Computed values

| crystal | symmetry | functional | electron effective mass [electron masses] |
|---|---|---|---|
| rhombohedral Tl2InSbBr6 | #146 | r2SCAN+rVV10 | 1.30 |
| K2CuAuBr6 | I4/mmm | r2SCAN+rVV10 | 0.25 |
| C12N2Br2F8 | P21/c | r2SCAN+rVV10 | 11.00 |
| K2CuHgF6 | I4/m | r²SCAN | 2.40 |
| orthorhombic EuBr2·H2O | #62 | r²SCAN | 0.40 |
| monoclinic GdIn3S6 | #11 | r²SCAN | 0.27 |
| tetragonal RbAgMg2F6 | #123 | r²SCAN | 0.68 |
| rhombohedral Ba7Ti2Nb4O21 | #166 | r²SCAN | 1.90 |
| monoclinic HgAuSe | #12 | r2SCAN+rVV10 | 0.22 |
| orthorhombic Hg4TeS3 | #31 | HSE06 with spin–orbit coupling | 0.04 |
| orthorhombic BaSm2NiO5 | #71 | r2SCAN+U | 0.85 |
| monoclinic Sr5CaBr12 | #12 | r2SCAN+rVV10 | 0.36 |
| Rb4AgAuBi2 | C2/m | r2SCAN+rVV10 | 0.24 |
| CsRbNaF3 | P21/m | r²SCAN | 0.50 |
| monoclinic LiInW2O8 (lithium indium double tungstate) | #15 | r²SCAN | 2.40 |
| monoclinic RbCaPO4 | #11 | r²SCAN | 0.51 |
| LaHS | P63/mmc | r²SCAN | 0.48 |
| orthorhombic Al2TiO5 (aluminium titanate) | #36 | r²SCAN | 3.60 |
| AgW3O9F | Cc | r²SCAN | 4.30 |
| tetragonal Mg(ClO2)2·6H2O | #137 | r2SCAN+rVV10 | 2.40 |
| monoclinic Cs2Mn3Cl8 | #12 | r2SCAN+U+rVV10 | 0.56 |
| Li2AgSbSe4 | I-4 | r2SCAN+rVV10 | 0.51 |
| triclinic C8H7BF4O2Si | #2 | r2SCAN+rVV10 | 19.00 |
| NaSb(PO4)2 | C2/m | r²SCAN | 0.95 |
| CeNF | R-3m | r²SCAN | 22.00 |
| Sn2TeI2 | R-3m | r2SCAN+rVV10 | 0.29 |
| monoclinic Cu2HfTe2Se | #12 | r²SCAN | 0.83 |
| Rb2NaInBr6 | I4/m | r2SCAN+rVV10 | 0.49 |
| orthorhombic Ba2CeGaS5 | #36 | r2SCAN+rVV10 | 0.56 |
| orthorhombic RbLiMg(BH4)4 | #41 | r²SCAN | 1.10 |
| LiTcF5 | C2/c | r²SCAN | 1.70 |
| C12H15CuN3O5 | P-1 | r2SCAN+rVV10 | 43.00 |